Simulation summary

VSe [P6$_{3}$/mmc, No. 194], Rh replacing vanadium, 1 in every 18 substituted
functional: GGA-PBEsol
remark: not the ground state
ΔE$_{sub}$: 0.43 eV

(001) PdAuBi$_{4}$ surface [P2$_{1}$/c, No. 14], 10.2 Å thin film
functional: HSE06
near-Fermi-level density of states (DOS, window half-width ≈ 0.2 eV): 0.375 states/eV per atom

(110) Tl$_{2}$TiCl$_{2}$Br$_{4}$ surface [C2/m, No. 12], 11.5 Å thin film
functional: HSE06
theoretical E$_{g}$: 2.80 eV

LaYMg$_{5}$Cd [P4/mmm, No. 123]
functional: vdW-DF-cx
theoretical E$_{g}$: 0.00 eV

Sr$_{2}$CuF$_{6}$ [Cmce, No. 64]
functional: r²SCAN
largest atomic spin magnetic moment: 0.771 μ_B

BaPdSe$_{2}$ [Cmcm, No. 63]
functional: HSE06
theoretical E$_{g}$: 1.16 eV

(110) InNbO$_{4}$ surface [C2/m, No. 12], 11.1 Å thin film
functional: r2SCAN+rVV10
remark: doubtful: it includes the strain energy of another functional's geometry
surface formation energy: 0.90 J/m2

AuCoS$_{2}$ [R-3m, No. 166], Rh replacing Co, 1 in every 7 substituted
functional: HSE06
theoretical largest energy gap near the Fermi level: 1.308 eV
theoretical occupied-unoccupied gap: 1.308 eV